alpha-aluminium oxide, zirconium-carbon pair (Zr_{Al}–C_{O}), charge 0, spin 1/2, about C1 symmetry, nucleus: Al with 5 O at 1.87 to 2.05 Å and 1 C at 1.92 Å, 1.92 Å from the atom with the most spin by DD-PBE0 on HSE06 geometries (remark: the isotropic part lacks core polarization) → isotropic ²⁷Al hyperfine coupling a -36.6 MHz, axial ²⁷Al hyperfine coupling b (A∥ = a + 2b) 0.53 MHz
a-CaMgSi2O6, reaction Mg-O + NH3 → Mg-NH2 + H-O of one molecule with one Mg-O bond, at one 1.96 Å bond picked as typical, with the attacked Mg bonded to 4 O, and the leaving O to 1 Si, 1 Mg and 1 Ca at angles of 104° and 127° to the bond by PBE0-D3(BJ) on r2SCAN+rVV10 geometries (remark: barely checked against measurements; a learned potential made the glass; other bonds change too; probably about 0.2 eV too low, to judge by coupled cluster on molecules; the search is unsure in glasses with a metal; the attacked bond doesn't fully break) → transition-state energy (relative to the free gas and the empty glass) 1.73 eV
amorphous In-Ga-Zn oxide (In:Ga:Zn = 1:4:1), O atom (bonded to 2 Ga and 1 Zn; to 1 In, 2 Ga and 1 Zn without the defect; 2.59 Å from the defect) at interstitial H (charge -1; as a hydroxyl; nearest metals Zn at 2.4 Å, Ga at 2.5 Å, In at 2.6 Å, Zn at 2.7 Å and Zn at 2.7 Å) by DFT (r2SCAN) (remark: such values missed their lab check; a learned potential made the glass; it may ionize in a larger cell; metals trap two of the electrons, and in HSE06 such forms are almost never as stable as charge +1) → quadrupole coupling C_Q of ¹⁷O 1.63 MHz, field-gradient asymmetry η 0.63
(2×1)-reconstructed Si(100) carrying one F on every dimer atom, etch step (*O)2(*SiF)SiF + F(g) → (*O)2SiF2 + *SiF• (F• breaking the Si-Si dimer bond; O inserted in two of its back bonds), 1.18 nm² cell by RPBE//r2SCAN+rVV10 (remark: not checked against measurements) → reaction energy (from the separated reactants to the product) -3.96 eV
bare Pt(111), Hf atom (bonded to 4 Cl, and to 2 Pt of the surface) of intact adsorbed HfCl4, coverage 0.94 per nm² by r2SCAN ΔSCF on r2SCAN+rVV10 geometries (remark: not checked against measurements; less sure for a transition metal in a compound) → core-level Hf 4f7/2 binding-energy shift (relative to Hf bonded to 4 Cl in gaseous HfCl4, after adding the adsorbate-free surface's work function) -2.66 eV, initial-state part of the Hf 4f7/2 shift (relative to Hf bonded to 4 Cl in gaseous HfCl4, after adding the adsorbate-free surface's work function) -0.02 eV, final-state (screening) part of the Hf 4f7/2 shift (relative to Hf bonded to 4 Cl in gaseous HfCl4, after adding the adsorbate-free surface's work function) -2.64 eV
the gas-phase protolysis ScBrF2 + HF → ScF3 + HBr by ωB97X-D3(BJ) → reaction entropy at 298 K and 1 bar -5.5 J/(mol K), zero-point contribution to the reaction enthalpy -6.0 kJ/mol
a free-standing (001) film of 6 cation layers cut from antipolar orthorhombic (Pbca) ZrO2, indexed on a 10.1 × 5.3 × 5.1 Å cell, bare, doped with 1 Sr for Zr and 1 O vacancy per 53 Å² cell, dopants in the second cation layer by r2SCAN+rVV10 (remark: not checked against measurements; includes a lasting rearrangement of the host) → solution energy (taking up rock-salt SrO and giving off monoclinic ZrO2) -0.180 eV per Sr, change on doping in the vacuum-level step (face near the dopants minus far face) 1.95 eV
α-cristobalite SiO2(101) with 4.9 single silanols per nm², etch step (*O)2(*S)SiF + HF(g) + NH3(g) → (*O)2SiF2 + *SH + NH3(g) (HF breaking the Si-S back bond, with NH3 as the proton's relay; S in place of one of the site's O neighbours), 1.63 nm² cell by r2SCAN+rVV10 (remark: not checked against measurements; a proton is already shared or passed in the adsorbed state) → co-adsorption energy of both molecules before reaction (negative if bound) -1.78 eV